Formula & Symmetry & Theory & Result \\
\hline
Y4Pd2InGe4 & C2/m & r²SCAN & resistivity times mean free path along worst axis 84.5 ×10⁻¹⁶ Ω m² \\
CaIn2Se4 & Cmcm & r2SCAN+rVV10 & electron mass (along c) 0.15 m_e; electron mass (along a) 0.27 m_e; electron mass (along b) 1.3 m_e \\
Sc$_6$CuAg$_5$ & Immm, #71 & r²SCAN & width of hyperbolic range 0.00 eV; mean interband ε2 from 800 to 2500 nm 16 \\
K3La3ZrSe8 & R-3m & r2SCAN+rVV10 & energy of formation -1.97 eV per atom \\
La$_2$Ir$_3$Si$_5$ & Ibam, #72 & r²SCAN & energy of formation -1.02 eV per atom \\
SrAg₂RuCl₈ & P1̄ & r2SCAN+rVV10 & energy above hull 51 meV/atom; cohesive energy 3.37 eV/atom; density 3.99 g/cm³ \\
CuSn$_4$S$_8$ & F$\bar{4}$3m, #216 & r²SCAN & reflectance (450 nm) 27 %; reflectance (550 nm) 25 %; reflectance (633 nm) 23 %; reflectance (650 nm) 23 % \\
ZrTiCo$_2$Ir$_2$Zn$_2$ & P$\bar{4}$m2, #115 & r²SCAN & net moment 0.00 μB per atom \\
CaUAs$_2$ & R$\bar{3}$m, #166 & r2SCAN+rVV10 & electron mass (in the ab plane) 1.4 m_e; electron mass (along c) 4.7 m_e \\
V$_6$BP$_2$ & P$\bar{6}$2m, #189 & r²SCAN & mean Bader charge (V) 0.84 e; mean Bader charge (B) -1.72 e; mean Bader charge (P) -1.67 e \\
Sc3Au2Sn3 & P-62m & r²SCAN & states at the Fermi level 0.55 per eV per atom \\
RbNiFeF$_6$ & P312, #149 & r2SCAN+U & nearest neighbours (Fe–F) 1.95 Å; nearest neighbours (Ni–F) 2.01 Å; nearest neighbours (Rb–F) 2.80 Å \\
MgCrIn5 & P4/mmm & r2SCAN+SOC & magnetic anisotropy constant 0.039 MJ/m³; magnetic anisotropy energy 0.041 meV per magnetic atom; spin magnetisation 0.27 T \\
C6H8N12Zn & P-1 & HSE06 & calculated least direct gap 4.54 eV; calculated band gap with spin-orbit coupling 4.52 eV \\
YIr$_2$Sn$_2$ & P4/nmm, #129 & r²SCAN & states at Fermi level with spin-orbit coupling 0.53 per eV per atom \\
BaAg$_4$In & F$\bar{4}$3m, #216 & r²SCAN & nearest neighbours (Ag–Ag) 2.86 Å; nearest neighbours (Ag–In) 3.38 Å; nearest neighbours (Ba–Ag) 3.39 Å \\